DFT-HSE06 predicts that interstitial molybdenum (Mo(i)) in 4H-silicon carbide (4H polytype, charge +1, spin 1/2, about C3v symmetry, nucleus: Mo with 6 Si at 2.19 to 2.57 Å and 6 C at 2.19 to 2.31 Å, part of the defect and with the most spin) (remark: transition-metal guests' couplings missed their lab check; the orbital term is left out, and may be large) has an isotropic ⁹⁵Mo hyperfine coupling a of 59.5 MHz and an axial ⁹⁵Mo hyperfine coupling b (A∥ = a + 2b) of -19.2 MHz.